Simulation summary

r2SCAN on HSE06 geometries run on α-Al2O3 (R-3c), Ca on Al's site next to interstitial Cu, charge -1, spin 1/2, about C3 symmetry, nucleus: O with 4 Al at 1.85 to 1.99 Å, 3.45 Å from the atom with the most spin, mean of 3 alike (remark: this charge is never the stable one) finished: eQV_zz/h at the ¹⁷O nucleus = 2.51 MHz, atomic spin population (Voronoi partitioning) = 0.004 electrons
DD-PBE0 on HSE06 geometries run on monoclinic HfO2, (Nb_Hf–N_O) defect complex, charge +1, spin 1/2, on the O site with 3 Hf at a mean 2.08 Å, about C1 symmetry, nucleus: O with 3 Hf at 2.04 to 2.13 Å, 2.79 Å from the atom with the most spin (remark: this charge is never the stable one; the sign means little, as η is near 1) finished: eQV_zz/h at the ¹⁷O nucleus = 0.61 MHz
HSE06 run on monoclinic ZrO2 (P21/c), Nb_Zr center, charge 0, spin 1/2, about C1 symmetry, nucleus: O with 1 Nb at 2.13 Å and 3 Zr at 2.16 to 2.27 Å, 2.13 Å from the atom with the most spin (remark: the sign means little, as η is near 1) finished: eQV_zz/h at the ¹⁷O nucleus = 1.16 MHz, electric field gradient asymmetry parameter = 0.91